Computed values

Calculations on P at the Se position in Np₃Se₄ (I4̄3d) (with 12.5% phosphorus) with PBEsol yield a lattice constant a of 8.487 Å, a mean distance from the doped site to its 9 nearest neighbours of 2.987 Å and a change in volume per atom of -2.030 %.

With r2SCAN, we obtain for SrCo₂Sb₂ (I4/mmm) a lattice constant a of 4.382 Å, a lattice constant c of 11.02 Å, a density of 7.048 g/cm³, a mean distance to the nearest neighbour of 2.690 Å and a shortest distance between two atoms of 2.495 Å.

With HSE06, we obtain for LaTlSSe (R3m) a lattice constant a of 4.343 Å, a lattice constant c of 22.79 Å, a density of 6.081 g/cm³, a mean distance to the nearest neighbour of 3.020 Å and a shortest distance between two atoms of 2.879 Å.

With HSE06, we obtain for Bi at the Si position in CaHfSiO₅ (C2/c) (site fraction 1/4) a lattice constant a of 6.989 Å, a lattice constant b of 9.011 Å, a lattice constant c of 7.571 Å, a mean distance from the doped site to its 4 nearest neighbours of 2.067 Å and a change in volume per atom of 5.795 %.

With r2SCAN, we obtain for C at the P position (site 1 of 4) in GaAl₅P₄As₂ (Cm) (with 12.5% carbon) a lattice constant a of 14.41 Å, a lattice constant b of 3.810 Å, a lattice constant c of 9.215 Å, a mean distance from the doped site to its 4 nearest neighbours of 2.006 Å and a change in volume per atom of -4.337 %.

With r2SCAN, we obtain for Zr4NiS8 (C2/m) a lattice constant a of 11.52 Å, a lattice constant b of 7.281 Å and a lattice constant c of 8.521 Å.

Calculations on Ga substituting for Al in TiAlN2 (I-42d) (1 in 8) with r2SCAN yield a lattice constant a of 4.528 Å, a lattice constant c of 8.873 Å, a mean distance from the doped site to its 4 nearest neighbours of 1.960 Å and a change in volume per atom of 0.655 %.

Calculations on Ga₃BN₂P₂ (P3m1) with r2SCAN yield a lattice constant a of 3.341 Å and a lattice constant c of 11.27 Å.

Calculations on Hf2Ti3CN4 (I4mm) with r2SCAN yield a lattice constant a of 3.103 Å and a lattice constant c of 22.02 Å.

With r2SCAN, we obtain for Ag₁₅In₄Bi (P4/mmm) a lattice constant a of 4.205 Å and a lattice constant c of 21.24 Å.

Calculations on S at the N position in Nb₅C₄N (R3̄m) (site fraction 1/4) with r2SCAN yield a lattice constant a of 3.177 Å, a lattice constant c of 39.33 Å, a mean distance from the doped site to its 6 nearest neighbours of 2.509 Å and a change in volume per atom of 2.610 %.

With r2SCAN, we obtain for Y at the In position in B2 PdIn (site fraction 1/16) a lattice constant a of 3.282 Å, a mean distance from the doped site to its 8 nearest neighbours of 2.902 Å and a change in volume per atom of 1.317 %.

With HSE06, we obtain for Cs₂SrZn₂Se₄ (C2/m) a lattice constant a of 16.59 Å, a lattice constant b of 4.293 Å, a lattice constant c of 8.541 Å, a density of 4.644 g/cm³, a mean distance to the nearest neighbour of 2.783 Å and a β of the conventional cell of 109.9 °.

Calculations on SiP (R3m) with HSE06+D3 yield a lattice constant a of 3.498 Å, a lattice constant c of 23.36 Å, a density of 2.377 g/cm³, a mean distance to the nearest neighbour of 2.252 Å and a mean spacing of the layers of 7.788 Å. Measurements on SiP (Cmc21) find a density of 2.4 g/cm³ (powder).

With r2SCAN, we obtain for Ag at the Cd position in stannite Cu₂CdSiTe₄ (I4̄2m) (site fraction 1/4) a lattice constant a of 6.156 Å, a lattice constant c of 11.74 Å, a mean distance from the doped site to its 4 nearest neighbours of 2.775 Å and a change in volume per atom of -0.955 %.

With r2SCAN+rVV10, we obtain for W2Mo2Se5Te3 (Pm) a lattice constant a of 5.866 Å, a lattice constant b of 3.395 Å and a lattice constant c of 13.68 Å.